DFT results

Task: estimate the r²SCAN result for the (110) facet of tetragonal Ru3Si (P4/mmm, tetragonal).
Answer: work function 4.9 eV

Task: estimate the r²SCAN result for the (101) facet of tetragonal Cr2PtO6 (P4_2/mnm, tetragonal).
Answer: work function 6.3 eV

Q: What does r²SCAN give for the (110) facet of cubic Ni3Hf (Pm-3m, cubic) (NSP calculation)?
A: The work function is 4.3 eV.

Task: estimate the r²SCAN result for the (100) facet of L10 AuPd (P4/mmm, tetragonal).
Answer: work function 5.0 eV